DFT results

At the r²SCAN+rVV10 level, the reaction O-H* + ZrCp(NMe2)3 → O-Zr(C5H5)(NMe2)2* + HNMe2 (first ligand exchange) on a-InGaZnO4 (6.9 OH/nm²) (cell area 1.16 nm²) (remark: one patch of a glass that a learned potential made) shows a transition-state Hirshfeld charge of the reacting hydrogen atom of 0.07 e, a transition-state Hirshfeld charge of the reacting zirconium atom of 0.93 e, a transition-state Hirshfeld charge of the reacting nitrogen atom of -0.19 e, a highest occupied level of the slab relative to the vacuum level after the reaction and removal of any gaseous product of -5.13 eV and a vacuum-referenced LUMO level of the slab after the step and desorption of any gaseous product of -3.34 eV.